| compound | space group | measured | method | remark | bulk modulus K [GPa] |
|---|---|---|---|---|---|
| Cd5Zn3S7Se | R3m | - | PET-MAD-S 1.6 (machine-learned potential) | - | 62 |
| Na2CoFeF6 | C2/m | - | CHGNet 0.3.0 (machine-learned potential) | - | 41 |
| BaCaHf2O6 | Pmm2 | - | MACE-MPA-0 (machine-learned potential) | - | 144 |
| Al6P2NAs3 | P31m | - | MACE-MPA-0 (machine-learned potential) | - | 86 |
| Mg2HgIn2Ga | Pm | - | MACE-MPA-0 (machine-learned potential) | - | 38 |
| MgHg2STe2 | P3m1 | - | MACE-MPA-0 (machine-learned potential) | - | 38 |
| InSc5N5Sb | P3m1 | - | rVV10 | - | 108 |
| InSbSeTe2 | R3m | - | DFT-LDA | - | 45 |
| BaSrW2O8 | I-4 | - | PET-OMat-S (machine-learned potential) | - | 57 |
| WO3 | P4/nmm | WO3 (P21/c): bulk modulus 27 GPa | MACE-MPA-0 (machine-learned potential) | - | 174 |
| Mn2GeMoO7 | Cm | - | PET-OMat-S (machine-learned potential) | - | 96 |
| Mg3GaC | Pm-3m | - | GGA-PBE | - | 63 |
| In4PAs3 | Pmm2 | - | r2SCAN meta-GGA | - | 61 |
| Al3In | Pm-3m | - | MACE-MPA-0 (machine-learned potential) | - | 54 |
| alpha-Cr | - | bulk modulus 162.9 GPa (bcc, 300 K) | r2SCAN meta-GGA | doubtful | 287 |
| CdGa2O4 | R3m | - | MACE-MPA-0 (machine-learned potential) | doubtful: the cell is unstable against strain in DFT | 118 |